Calculated properties

Compound  Case  Theory  Remark  Result
a 4-atom Co cluster on bare TiN(111), ending in Ti  unreacted with the surface  PBEsol  the same calculation in r2SCAN+rVV10 missed its lab check; the slab's magnetism may be an artefact; its magnetic state differs between methods  energy of the heaped or upright form less the flat-lying form 1.63 eV
amorphous In-Ga oxide (In:Ga = 3:1)  Ga atom (neighbours O at 1.94, 1.95, 1.95 and 1.98 Å; H at 1.66 Å; nearest metal In at 2.96 Å; 1.66 Å from the defect) at an O vacancy holding two H (charge 0; as two H on metals; the missing O was bonded to 2 In and 2 Ga; nearest metals Ga at 2.1 Å, In at 2.1 Å, Ga at 2.2 Å, In at 2.5 Å and Ga at 3.3 Å)  r2SCAN  such values missed their lab check; a learned potential made the glass  quadrupole interaction constant C_Q of the ⁷¹Ga nucleus 22.3 MHz; EFG tensor asymmetry 0.33
the reaction BCl* + H* → HCl* + B* on Rh(211)  -  r²SCAN+rVV10//rev-vdW-DF2  the same calculation in rev-vdW-DF2 missed its lab check; freeing the products takes more than this barrier; probably too high; only an estimate, as no saddle converged; the slab's lower magnetic state isn't used; a reactant or product has no intact minimum  activation energy E<sub>a</sub> (reference: reactants adsorbed separately) 1.23 eV
diamond cubic Si  interstitial zirconium atom, charge +2, spin 1, about C3v symmetry, nucleus: Si with 4 Si at 2.35 to 2.36 Å, 5.97 Å from the atom with the most spin, mean of 3 alike  PBEsol on HSE06 geometries  -  Voronoi atomic spin population ρ 0.007 electrons
one Ti atom on free-standing monolayer 1H-MoS2 with two neighbouring S vacancies in the upper face  at the transition state for passing through  r²SCAN+rVV10  -  energy cost of deforming the sheet 5.05 eV
In-Ga-Zn oxide (amorphous, 1:2:1 metal atomic ratio)  Ga atom (neighbours O at 1.80, 1.85, 1.85 and 1.93 Å; nearest metal In at 2.92 Å; 2.48 Å from the defect) at an O vacancy (charge +2; the missing O was bonded to 1 In and 2 Ga; nearest metals Ga at 2.1 Å, In at 2.4 Å, Ga at 2.5 Å, Ga at 3.2 Å and Ga at 3.4 Å)  HSE06 ΔSCF on r²SCAN geometries  not checked against measurements; a learned potential made the glass; without the cell's charged background, about 0.2 eV higher per unit of positive charge  ΔE<sub>B</sub>(Ga 2p) with respect to the pristine-film Ga average 0.49 eV
the reaction NH* + O* → OH* + N* on Si-terminated TaSi2(10-12)  -  optB88-vdW//rev-vdW-DF2  the same calculation in rev-vdW-DF2 missed its lab check; the surface itself rearranges  activation energy E<sub>a</sub> (reference: reactants adsorbed separately) 1.33 eV
S diffusion toward the bulk at the tetragonal MoSi<sub>2</sub>(112) surface with Si termination  sulfur coverage 1.2 nm⁻², from the most favorable site on the surface to the most favorable one at most 2.15 Å beneath it  rev-vdW-DF2  not checked against measurements; rough, as the saddle is mainly a motion of other atoms; the saddle leads to a state with a displaced host atom  zero-point vibrational energy (ZPVE) correction to the barrier height 0 eV; preexponential factor A at 300 °C 3.5e+12 s⁻¹